Simulation summary

Compound  Space group  Case  Theory  Result
B₄P₃As(112̄0)  #156  slab thickness = 8.1 Å  DFT-r2SCAN  γ_surf 1.57 J m-2
AlPd₂Y₃(101)  #123  slab thickness = 9.9 Å  WC  density of states within about 0.2 eV of the Fermi energy 0.572 states/eV per atom
AlCo₅  #189  -  DFT-PBEsol  density of states within about 0.2 eV of the Fermi energy 1.250 states/eV per atom; spin polarization near EF -62.60 %; VRH shear modulus G 85.03 GPa; Young's modulus E in the Hill approximation 225.1 GPa; C11 336.1 GPa; C12 187.8 GPa
Al₃CuTi  #156  -  DFT-PBEsol  calculated bandgap energy 0.00 eV
Co₇Ti₄Ge₆  #229  Bi dopant on a Ge site, 1 of 12 replaced  DFT-PBEsol  density of states within about 0.4 eV of the Fermi energy 0.812 states/eV per atom
VZr₂Te₆  -  neutral vacant Te site (next to 2 V and 1 Zr) in a sheet, 27 atoms per supercell  DFT-PBEsol  thickness excluding van der Waals radii 3.814 Å; average outward breathing displacement of the defect's nearest neighbours 0.352 Å; largest displacement magnitude among host-lattice atoms 0.393 Å
Sr₂CN₂F₂(112̄0)  #164  slab thickness = 4.0 Å  DFT-HSE06  electron affinity (EA) 1.20 eV
CaP₄  #14  -  PET-OMAD-S+D3(BJ) (machine-learned potential)  lowest zone-center optical phonon frequency (negative if imaginary) 69.49 1/cm